Formula  Space group  System  Method  Remark  Result
AgCuSn₂  P4/mmm, no. 123  -  r²SCAN+rVV10+SOC  doubtful  density of states within about 0.2 eV of the Fermi level 0.311 states/eV per atom; mean Fermi velocity 10.09 10⁵ m/s
MnFe₂Ga  Fm3̄m, no. 225  -  DFT (r2SCAN)  not the ground state  density of states within about 0.2 eV of the Fermi level 0.844 states/eV per atom; mean Fermi velocity 2.846 10⁵ m/s; spin polarisation near the Fermi level -44.02 %; largest spin moment on one atom 2.780 μB
Pd₄AuSn  C2/m, no. 12  uniaxial [001] strain of -0.75%  DFT-PBEsol  -  density of states within about 0.2 eV of the Fermi level 0.427 states/eV per atom; energy relative to the unstrained cell 0.373 meV/atom; uniaxial stress, positive in tension -1.027 GPa
WV2S5Te  Cm  -  r²SCAN+D3(BJ)  -  density of states within about 0.2 eV of the Fermi level 0.321 states/eV per atom; spin polarisation near the Fermi level -30.86 %; largest spin moment on one atom 0.889 μB